According to GGA-PBE, K2IBr (P4/mmm, no. 123) has a density ρ of 3.222 g/cm3, a mean nearest-neighbor separation of 3.599 Å, an a-axis lattice constant of 4.188 Å, a c of 8.372 Å and an average K-site bond length (14 nearest neighbors) of 3.868 Å.
According to r2SCAN meta-GGA, Ga4AsSb3 (Fmm2) (Amm2 order with 50% unlike pairs) has a density ρ of 5.490 g/cm3, a mean nearest-neighbor separation of 2.545 Å, an a-axis lattice constant of 8.512 Å, a b-axis length of 8.519 Å and a c of 12.00 Å.
According to r2SCAN meta-GGA, Mg2HgSe2S (Cmc2_1, no. 36) has a density ρ of 4.666 g/cm3, a mean nearest-neighbor separation of 2.506 Å, an a-axis lattice constant of 12.55 Å, a b-axis length of 7.265 Å, a c of 6.854 Å and an average Hg-site bond length (4 nearest neighbors) of 2.634 Å.
According to GGA-PBE, TiSiO4 (F222, no. 22) has a density ρ of 2.284 g/cm3, a mean nearest-neighbor separation of 1.694 Å, an a-axis lattice constant of 5.009 Å, a b-axis length of 10.23 Å, a c of 15.89 Å and an average Ti-site bond length (4 nearest neighbors) of 1.817 Å.
In the lab, InS (orthorhombic, Pnnm) shows a density of 5.2 g/cm³ (298 K). At the PBE+D3(BJ) level, InS (C2/m) shows a density ρ of 5.332 g/cm3, a mean nearest-neighbor separation of 2.549 Å, an a-axis lattice constant of 11.65 Å, a b-axis length of 3.962 Å, a c of 4.245 Å and a β (conventional cell) of 111.0 deg.
According to GGA-PBEsol, ZnPt (P2_13, no. 198) has a density ρ of 15.04 g/cm3, a mean nearest-neighbor separation of 2.550 Å, an a-axis lattice constant of 4.863 Å and an average Zn-site bond length (7 nearest neighbors) of 2.605 Å.
At the GGA-PBEsol level, HfNbN2 (P4/mmm) shows a density ρ of 11.40 g/cm3, a mean nearest-neighbor separation of 2.215 Å, an a-axis lattice constant of 3.133 Å, a c of 4.445 Å and an average Nb-site bond length (6 nearest neighbors) of 2.218 Å.
At the GGA-PBEsol level, Hf3WO8 (Amm2, no. 38) shows a density ρ of 11.16 g/cm3, a mean nearest-neighbor separation of 2.066 Å, an a-axis lattice constant of 3.537 Å, a b-axis length of 7.096 Å, a c of 10.05 Å and an average W-site bond length (4 nearest neighbors) of 2.044 Å.
According to rev-vdW-DF2, GeBiSbTe4 (R3m, no. 160) has a density ρ of 6.795 g/cm3, a mean nearest-neighbor separation of 3.011 Å, an a-axis lattice constant of 4.314 Å, a c of 41.56 Å and an average distance from the Te site to the atoms in its nearest-neighbour shell of 3.111 Å.
At the PBE+D3(BJ) level, Al3B3N4As2 (Amm2, no. 38) shows a density ρ of 3.251 g/cm3, a mean nearest-neighbor separation of 1.635 Å, an a-axis lattice constant of 6.349 Å, a b-axis length of 3.122 Å, a c of 16.45 Å and an average As-site bond length (2 nearest neighbors) of 1.931 Å.
According to r2SCAN meta-GGA, Ag2HgSiTe4 (I-42m) has a density ρ of 6.271 g/cm3, a mean nearest-neighbor separation of 2.643 Å, an a-axis lattice constant of 6.323 Å, a c of 12.65 Å and an average Ag-site bond length (4 nearest neighbors) of 2.770 Å.
At the r2SCAN+D3(BJ) level, CdSc2SnO6 (P-3m1, no. 164) shows a density ρ of 5.389 g/cm3, a mean nearest-neighbor separation of 2.043 Å, an a-axis lattice constant of 3.448 Å, a c of 12.48 Å and an average Sc-site bond length (4 nearest neighbors) of 2.007 Å.
According to GGA-PBEsol, CoPtAl2 (Pmc21) has a density ρ of 9.490 g/cm3, a mean nearest-neighbor separation of 2.437 Å, an a-axis lattice constant of 4.034 Å, a b-axis length of 5.154 Å, a c of 5.184 Å and an average Pt-site bond length (11 nearest neighbors) of 2.638 Å.
According to r2SCAN meta-GGA, Al3AsSe3 (R3m, no. 160) has a density ρ of 3.983 g/cm3, a mean nearest-neighbor separation of 2.576 Å, an a-axis lattice constant of 7.851 Å, a c of 9.204 Å and an average Al-site bond length (14 nearest neighbors) of 3.518 Å.
At the GGA-PBE level, KAuBr2 (P-3m1, no. 164) shows a density ρ of 5.393 g/cm3, a mean nearest-neighbor separation of 3.045 Å, an a-axis lattice constant of 4.420 Å, a c of 7.204 Å and an average Au-site bond length (6 nearest neighbors) of 2.956 Å.
According to GGA-PBEsol, CuFeTa2O7 (C2) has a density ρ of 6.990 g/cm3, a mean nearest-neighbor separation of 1.890 Å, a b-axis length of 8.358 Å, a c of 5.304 Å, a β (conventional cell) of 102.5 deg and an average Ta-site bond length (4 nearest neighbors) of 1.895 Å.